First-principles data

Task: estimate the PET-OMat-S (machine-learned potential) result for Zr2TiNi in P4/mmm, no. 123.
Answer: ΔE_f -0.2 eV atom⁻¹

Q: What does r2SCAN give for NiSn2 in I4/mcm, no. 140?
A: The ΔE_f is 0.0 eV atom⁻¹.

Task: estimate the HISS result for Al2Si2S3O3 in P1, no. 1.
Answer: bulk modulus 113 GPa

Q: What does HSE06 give for Cu2ZnSiSTe3 in Cm, no. 8?
A: The average bond length from Cu to its 4 closest atoms is 2.520 angstrom.

Task: estimate the PBEsol+SOC result for MgNiO2 in P4/mmm, no. 123.
Answer: net spin moment 0.1 Bohr magnetons per atom

Q: What does rMS-RPBEl give for Sc3As2Bi in P-3m1, no. 164 (remark: doubtful: it includes the strain energy of another functional's geometry)?
A: The ΔE_f is -1.2 eV atom⁻¹.

Q: What does SCAN give for Ni3Ga2Al in P4/mmm?
A: The electronic density of states near the Fermi level (within about 0.2 eV) is 0.412 states/eV per atom.

Q: What does r2SCAN give for yttrium oxyselenide in P-3m1, no. 164 ((0001) biaxial strain, ε = +2.4%)?
A: The lattice strain perpendicular to the (0001) planes is -1.679 %.

Q: What does WC give for CsCdBi in P4/nmm?
A: The electronic density of states near the Fermi level (within about 0.2 eV) is 0.133 states/eV per atom.

Q: What does RS-DDH give for tetragonal scheelite BiVO4 in I41/a (+1% uniaxial strain along [001])?
A: The computed smallest valence-to-conduction band gap at the same k-point is 3.470 eV.

Task: estimate the PBEsol result for MgZn2SeTe2 in I-4m2, no. 119.
Answer: volume per atom 28 Å^3/atom

Q: What does r²SCANh give for K2CaMg2Te4 in C2/m?
A: The computed smallest valence-to-conduction band gap at the same k-point is 3.054 eV.

Q: What does PET-OMAD-S (machine-learned potential) give for Ca4Zn in I4/mmm?
A: The bulk modulus is 22 GPa.

Q: What does r²SCAN+D3(BJ)-ATM give for Mg3BeH4F4 in C2 (remark: doubtful)?
A: The directional harmonic mean hole mass ⟨1/m_h*⟩⁻¹ is 3.057 m_e.

Task: estimate the r2SCAN result for IrSbP in P2_1/c, no. 14 (remark: doubtful).
Answer: one-third of the trace of the high-frequency dielectric tensor 17.46 and mean long-wavelength refractive index 4.178

Q: What does PBE0 give for Sr2GaPO6 in Fm-3m, no. 225?
A: The computed smallest valence-to-conduction band gap at the same k-point is 3.627 eV.